At the r2SCAN on HSE06 geometries level, the Ca_Al-S_N associate in wurtzite AlN (space group P63mc) (charge +1, spin 1/2, about Cs symmetry, nucleus: Al with 4 N at 1.86 to 1.90 Å, 1.9 Å from the atom with the most spin, mean of 2 alike) (remark: the isotropic part lacks core polarization) shows an isotropic hyperfine parameter a for ²⁷Al of -25.6 MHz and an axial part b of the aluminum-27 hyperfine interaction (A∥ = A_iso + 2b) of 0.50 MHz.
At the HSE level, Be on Ga's site next to Si on Ga's site in beta-Ga2O3 (space group C2/m) (charge +1, spin 1/2, on the Ga site with 4 O at a mean 1.84 Å and the Ga site with 4 O at a mean 1.84 Å, about Cs symmetry, nucleus: Ga with 4 O at 1.83 to 1.87 Å, 3.37 Å from the atom with the most spin, mean of 2 alike) shows a CQ(⁶⁹Ga) of 22.5 MHz, an electric field gradient asymmetry parameter of 0.17 and a Voronoi spin population of the atom of 0.000 electrons.
At the ωB97X-D3(BJ) level, the reactant complex of the gas-phase abstraction SiH(N(CH3)2)3 + Br → SiH(N(CH2)(CH3))(N(CH3)2)2 + HBr (S = 1/2) shows an entropy change from the isolated reactants at 298 K and 1 bar of -120.0 J/(mol K), an additional inter-reactant N–Br bond distance of 2.53 Å, a Mayer bond order (MBO) of the additional N–Br bond linking the reactants of 0.41, a sum of Hirshfeld atomic charges Σq over the fragment from reactant 1 of 0.22 e and a net spin population (α − β) on the first reactant moiety of 0.41.
According to RPBE ΔSCF on r2SCAN+rVV10 geometries, a Cl atom (bonded to Mo, and to Pt of the surface; Cl-Mo 2.73 Å, Cl-surface Pt 2.34 Å) of intact adsorbed MoO2Cl2 on pristine Pt(111) (θ = 0.94 nm⁻²) (remark: its lab check passed, but had no case like this; partly dissociated, with a bond stretched by over 18%) has a Cl 2p3/2 binding energy (referenced to the Fermi level, calibrated to one measured line) of 197.52 eV.
At the r²SCAN level, the Na_Cu-V_Cu associate in cuprite Cu2O (net charge -1 e) shows an avg. Bader charge (2 O sites, 2.2 Å from defect center) of -1.11 e, an avg. Bader charge (2 O sites, 2.3 Å from defect center) of -1.11 e, an avg. Bader charge (4 Cu sites, 2.8 Å from defect center) of 0.52 e, an avg. Bader charge (4 Cu sites, 3.3 Å from defect center) of 0.53 e and an avg. Bader charge (4 Cu sites, 3.9 Å from defect center) of 0.54 e.
At the HSE06 on r2SCAN geometries level, interstitially incorporated Ag in amorphous GeSe (net charge +1, mean of the cells) (remark: not checked against measurements; a learned potential made the glass) shows an effective migration barrier over 10 Å, measured from the lowest site of 0.61 eV.
According to r2SCAN+rVV10, a freestanding Hf0.5Zr0.5O2 membrane with (111) faces and 3 cation layers, derived from the polar oIII polymorph (Pca2_1) (P ∥ c, alt. Hf/Zr planes, O swapped for 2 F on both sides, 4× per side per 45 Å²) (remark: not checked against measurements; it may have no barrier to the lower form; only metastable; the k-mesh can miss a band edge) has an EA (negative polar face) of 5.26 eV.
According to LAK on r2SCAN geometries, an O atom (bonded to 2 In and 2 Zn; 3.22 Å from the defect) at interstitial H (charge +1; as a hydroxyl; nearest metals Zn at 2.4 Å, Zn at 2.4 Å, Zn at 2.6 Å, In at 2.6 Å and In at 2.9 Å) in amorphous oxide of In and Zn in the atomic ratio 1:3 (remark: such values missed their lab check; a learned potential made the glass) has a ¹⁷O quadrupolar coupling constant C_Q of -2.28 MHz.
According to HSE, the Nb_Hf-V_O associate in monoclinic HfO2 (space group P21/c) (charge +2, spin 1/2, on the O site with 3 Hf at a mean 2.08 Å, about C1 symmetry, nucleus: Nb with 6 O at 1.92 to 2.24 Å, part of the defect and with the most spin) has a Voronoi spin population of the atom of 0.555 electrons, a s contribution to the site's PAW-sphere spin magnetisation of 0.011 electrons, an atomic p spin population ρp (PAW sphere) of 0.011 electrons and an integrated d spin density inside the atomic PAW sphere of 0.460 electrons.
At the HSE06 on r2SCAN geometries level, Be-doped Ge (Fd-3m, 6.8×10²⁰ cm⁻³, 1.56 at.% substitutional Be) (regularly spaced neutral dopants, constrained to the pristine r2SCAN cell, no SO coupling, CBM assigned to the L point) (remark: not checked against measurements) shows an Ω_cell × rms hole–dopant matrix element Mkk′ for k and k′ 0.55 Å⁻¹ apart at 0.38 eV from the band edge of 67 eV Å³.
At the HSE level, the Ir_Ge defect in Ge-I (most stable configuration of each charge state) (remark: the spin is unsure) shows a Fermi level above EV at which the stable charge state changes between 0 and -1, for a hydrostatic volume change of -1.5% of 0.522 eV, a Fermi level above EV at which the stable charge state changes between 0 and -1, for a hydrostatic volume change of +1.5% of 0.525 eV, an ε(0/-1) − E_VBM at -2% (001) biaxial strain, lowest-energy orientation of 0.351 eV, an ε(0/-1) − E_VBM at +2% (001) biaxial strain, lowest-energy orientation of 0.280 eV, a CTL (0/-1) from the valence band edge at -1% strain, [110] uniaxial loading, most favourable orientation of 0.434 eV and a CTL (0/-1) from the valence band edge at +1% strain, [110] uniaxial loading, most favourable orientation of 0.426 eV.
According to RPBE//rev-vdW-DF2, the elementary step SiH3N(CH3)2* → SiH2N(CH3)2* + H* on RuSi(110) (CsCl structure, Ru/Si termination) precovered with 7.2 Cl nm⁻² (0.97 nm² surface supercell) (remark: the surface itself rearranges; the layer rearranges into a higher form than its reference, and a lower one may exist; the barrier may be too high, as the path starts above the reactants' lowest state; the reactant is unbound in this method, so this means little) has a reaction barrier measured from the adsorbed reactant of 0.58 eV.
At the transition-state theory on r2SCAN+rVV10 level, a single Co adatom on the Al(111) surface alloy with 25 at.% Mn in the outermost layer (remark: not checked against measurements; the adatom is metastable, as it's lower once it enters or rearranges the surface; the adatom is partly embedded, or the surface buckles under it; functionals disagree on its spin; the added element's arrangement is assumed; the prefactor is assumed, and may be tenfold off) shows a jump rate per path along the easiest diffusion direction at 25 °C of 20000 s⁻¹, a jump rate per path along the easiest diffusion direction at 100 °C of 1.3e+06 s⁻¹, a jump rate per path along the easiest diffusion direction at 250 °C of 1.6e+08 s⁻¹ and a jump rate per path along the easiest diffusion direction at 400 °C of 2.4e+09 s⁻¹.
At the r2SCAN+rVV10 level, an O atom (in ClHOTi; bonded to H and Ti; accepting an H bond from O, donating an H bond to O) of the adsorbed product of the step (O)2TiCl2* + H2O → (O)2TiCl(OH)* + HCl (earlier: TiCl4 binds at O-H and loses Cl as HCl, then the grafted group loses Cl as HCl to another O-H) on hydroxylated anatase TiO2(001) at a terminal OH coverage of 4.7 nm⁻² (θ = 0.78 nm⁻²) (remark: the real surface's full reconstruction is left out; the product may have lower forms) shows a bond distance R(O–H) of 0.97 Å, a bond distance R(O–Ti) of 1.81 Å, a H···A hydrogen-bond length (accepted from O) of 2.01 Å, a d(H···O) of the donated H-bond of 2.00 Å and a height along the surface normal, measured from the adsorbate-free slab's topmost heavy atom of 1.6 Å.
According to rev-vdW-DF2, the elementary reaction AlCpCl2* → AlCpCl* + Cl* at the Al/Rh-terminated (110) face of RhAl (remark: this method missed its lab check; an adsorbate's ring lies on the surface, and has nearly left its metal) has a reaction barrier measured from the adsorbed reactant of 0.22 eV.
According to TASK, H interstitial near the amorphous Al2O3/amorphous Si3N4 interface (host a-Al2O3, depth from interface 2: 0.5 Å, bonded neighbors: 1 O at q = +1, 2 Al at q = -1) (remark: one site in one model; its depth differs with its charge; the same calculation in HSE06 missed its lab check) has an Et − Ev (+1/-1), a-Si3N4 of 1.15 eV.